Computed values

| formula | space group | method | result |
|---|---|---|---|
| Ba2MgAu3Ga4 | P-4m2 | r2SCAN | permittivity at 633 nm (ε1) -7.1; permittivity at 633 nm (ε2) 16 |
| Ba₂Mg₄InGe₃ | P-4m2 | r2SCAN | mean Bader basin volume (Ba) 28.8 Å³; mean Bader basin volume (Mg) 8.0 Å³; mean Bader basin volume (In) 37.9 Å³; mean Bader basin volume (Ge) 43.3 Å³ |
| NH4K5Zn4Sn5S17 | I-4m2 | r2SCAN+rVV10 | electron mass (in the ab plane) 0.36 m_e; electron mass (along c) 0.38 m_e |
| CdSb-type zinc monoantimonide | - | r2SCAN+rVV10 shifted to the HSE06 gap | calculated onset above band gap 0.29 eV; onset of direct absorption at 10 per μm 1.56 eV; direct absorption at 589 nm 57 per μm; efficiency of an ideal solar cell 0.5 μm thick by direct absorption 14.0 % |
| Cs₂RbPb₂Cl₇ | I4/mmm | r2SCAN+rVV10 | electrons per atom (filled shells, Pb 6p) 1.3; electrons per atom (filled shells, Cl 3p) 5.6; band centre from the valence band top (filled shells, Cl 3p) -2.60 eV |
| SrPd₄Al₈ | I4/mmm | r2SCAN | calculated band gap 0.0 eV |
| NH4VP2O7 | P21/c | r2SCAN+U shifted to the HSE06 gap | refractive index at 589 nm (at 13° from a) 1.63; refractive index at 589 nm (along b) 1.68; refractive index at 589 nm (at 30° from c) 1.69 |
| Cs₂Ca₂US₆ | C2/m | r2SCAN+rVV10 | electrons per atom (filled shells, Cs 5p) 6.0; band centre from the valence band top (filled shells, Cs 5p) -7.64 eV; electrons per atom (filled shells, U 6d) 2.9; electrons per atom (filled shells, U 5f) 2.7; band centre from the valence band top (filled shells, U 5f) -0.88 eV; electrons per atom (filled shells, S 3p) 4.8 |